DFT results

| formula | space group | system | functional | result |
|---|---|---|---|---|
| wurtzite AlN | P63mc | S on N's site next to a vacancy of Al, charge -1, spin 1/2, about C1 symmetry, nucleus: Al with 4 N at 1.87 to 1.89 Å, 1.87 Å from the atom with the most spin | HSE06 | ²⁷Al CQ 3.13 MHz; asymmetry parameter η 0.82; integrated spin magnetization in the atom's Voronoi volume -0.001 electrons; net s-electron spin within the atom's projector augmented-wave sphere -0.003 electrons; p-orbital spin population in the atom's PAW sphere -0.005 electrons; integrated d spin density inside the atomic PAW sphere 0.004 electrons |
| alpha-Al2O3 | R-3c | Zn on Al's site next to interstitial H, charge +1, spin 1/2, about C1 symmetry, nucleus: Al with 6 O at 1.82 to 1.98 Å, 1.89 Å from the atom with the most spin | r2SCAN on HSE06 geometries | ²⁷Al CQ -2.23 MHz; integrated spin magnetization in the atom's Voronoi volume -0.007 electrons |